Computed values

| Formula | Space group | System | Functional | Remark | ΔE_f [eV] |
|---|---|---|---|---|---|
| monoclinic Y₈P₃S₄ | C2/m, #12 | neutral phosphorus vacancy defect (site 2 of 2), 30-atom supercell, elemental reference states | PET-OMat-S (machine-learned potential) | - | 3.6 |
| MgZnSe2 | Cm | neutral Zn vacancy (site 3 of 3), 24-atom cell, from the pure elements | PET-OMat-S (machine-learned potential) | - | 3.5 |
| rhombohedral Ca₂AgO₆I | R3, #146 | neutral lithium at an interstitial site, 30-atom supercell, elemental reference states | DFT-LDA | doubtful: it includes the strain energy of another functional's geometry | -1.9 |
| tetragonal La₇Bi₃N₂ | I4/mmm, #139 | neutral bismuth vacancy defect (12-fold site), 24-atom supercell, elemental reference states | MACE-MPA-0 (machine-learned potential) | - | 3.6 |
| Ir3Ni | P-6m2 | neutral Ir vacancy (next to 12 Ir), 36-atom cell, Ir-rich | DFT (PBEsol) | - | 1.2 |
| cubic BeO (beryllium monoxide) | Pm3̄n, #223 | neutral interstitial oxygen, supercell of 48 atoms, under oxygen-rich conditions | DFT (PBEsol) | - | 1.7 |
| trigonal Hf₆FeGe₂ | P31m, #157 | neutral nitrogen at an interstitial site, 27-atom supercell, elemental reference states | hybrid DFT (HSE06) | doubtful: it includes the strain energy of another functional's geometry | -3.0 |
| YNb2Fe2 | I4/mmm | neutral Nb-on-Fe antisite, 25-atom cell, from the pure elements | hybrid DFT (HSE06) | doubtful: it includes the strain energy of another functional's geometry | 0.3 |
| triclinic ordered W₀.₇₅Mo₀.₂₅S₀.₇₅Te₁.₂₅ | P1, #1 | neutral tellurium vacancy defect (site 1 of 5), 24-atom supercell, elemental reference states | rVV10 | - | 2.2 |
| tetragonal CaSn₂Sb | P4/mmm, #123 | neutral tin vacancy defect, 32-atom supercell, elemental reference states | DFT (r2SCAN) | - | 0.0 |
| tetragonal TaPt₆Ga | P4/mmm, #123 | neutral tantalum vacancy defect, 32-atom supercell, elemental reference states | PET-OMat-S (machine-learned potential) | - | 2.9 |
| orthorhombic Hf₂TiVO₈ | Pmmm, #47 | neutral oxygen vacancy defect (next to 1 Hf and 2 Ti), 36-atom supercell, elemental reference states | DFT (PBEsol) | - | 4.4 |
| Au4AgCu2Sn5 | P3m1 | neutral Sn vacancy (site 4 of 5), 36-atom cell, from the pure elements | optPBE-vdW | doubtful: it includes the strain energy of another functional's geometry | 0.7 |
| AuBi2Sb | R-3m | neutral Sb vacancy, 28-atom cell, from the pure elements | N12 | doubtful: it includes the strain energy of another functional's geometry | 0.4 |
| WTiMo2S8 | Imm2 | neutral Mo vacancy, 24-atom cell, from the pure elements | rVV10 | doubtful: the cell, or its vacuum, may be too small for this result | 5.6 |
| rhombohedral Ga₄Al₃Sb₇ | R3, #146 | neutral gallium vacancy defect (site 1 of 2), 28-atom supercell, elemental reference states | DFT (r2SCAN) | - | 2.8 |
| rhombohedral Hf₃Zr₃TaN₈ | R3̄m, #166 | neutral hafnium vacancy defect, 30-atom supercell, elemental reference states | r2SCAN+SOC | doubtful: it includes the strain energy of another functional's geometry | 3.8 |
| tetragonal ScPd₄CuGa₂ | P4/mmm, #123 | neutral palladium antisite on the scandium site, 32-atom supercell, elemental reference states | BEEF-vdW | doubtful: it includes the strain energy of another functional's geometry | 1.0 |
| orthorhombic InGa₃Al₃Sb₇ | Imm2, #44 | neutral gallium vacancy defect (site 3 of 3), 28-atom supercell, elemental reference states | DFT (PBEsol) | - | 2.4 |
| tetragonal CaFeB | P4/nmm, #129 | neutral interstitial calcium, 24-atom supercell, elemental reference states | DFT (PBEsol) | - | 2.7 |
| tetragonal Ag₆Cu | I4/mmm, #139 | neutral copper antisite on the silver site (site 2 of 3), supercell of 35 atoms, under copper-rich conditions | r2SCAN+D3(BJ) | - | 0.5 |
| Ta3GeN | Cmcm | neutral Ge-on-N antisite, 30-atom cell, from the pure elements | PET-OMAD-S (machine-learned potential) | - | 5.7 |
| TiMoS2Te2 | P-6m2 | neutral Te-on-Ti antisite, 24-atom cell, from the pure elements | r2SCAN+D3(BJ) | - | 4.9 |
| monoclinic ordered In₀.₆₂₅Ga₀.₃₇₅Te₀.₁₂₅Se₀.₈₇₅ | Pm, #6 | neutral gallium antisite on the selenium site (site 4 of 7), 32-atom supercell, elemental reference states | vdW-DF2 | doubtful: it includes the strain energy of another functional's geometry | 1.8 |